At the DFT (PBEsol) level, arsenopyrite-type RuSbS shows a mean distance between the ruthenium site and the 3 closest atoms of 2.332 Å.
At the DFT (PBE) level, Hf3RuN2 (Cc) shows a mean distance between the ruthenium site and the 3 closest atoms of 2.200 Å.